Within DFT-PBEsol, a (100)-oriented ordered HgS₀.₈Se₀.₂ surface in I-4m2, no. 119 (6.3 Å film) is found to have an ionization potential of 5.42 eV.
A (110) film of GaSb (about 9 Å thick, with As for the outermost Sb) was studied in DFT-HSE06, where its ionization potential equals 5.08 eV.
Within DFT (LDA), a (11-20)-oriented GaAlAsSb surface in P3m1, no. 156 (6.2 Å film) is found to have an ionization potential of 5.27 eV.
Within PBE0@PBE, a 2D form of PtO₂ in P6₃mc, no. 186 (5 layers) (remark: doubtful) is found to have an ionization potential of 8.45 eV.
The (11-20) surface of TiSiC2 in R3m (4.8 Å film) was studied in DFT-HSE06, where its ionization potential equals 4.56 eV.
A 2D form of SnSb₂Te₄ in R-3m, no. 166 (2 layers) was studied in optB88-vdW, where its ionization potential equals 4.91 eV.
Within HSE06@PBE, a (100)-oriented Si₂CN₄ surface in Aea2, no. 41 (11.0 Å film) is found to have an ionization potential of 7.46 eV.
Within DFT (LDA), a (11-20)-oriented Hg₂AsI surface in R3m, no. 160 (8.9 Å film) is found to have an ionization potential of 5.34 eV.